Q: What does r2SCAN+rVV10 give for Li₃PO₂S₂ [#4]?
A: The calculated band gap is 3.89 eV.

Task: estimate the DFT (r2SCAN) result for TiP [#187].
Answer: largest local moment 0.56 μB, magnetisation μ_0M 0.31 T, abs((N_↑ − N_↓)/(N_↑ + N_↓)) at E_F 10 % and energetic preference for ferromagnetism over the lowest-lying alternative ordering 68.7 meV per magnetic atom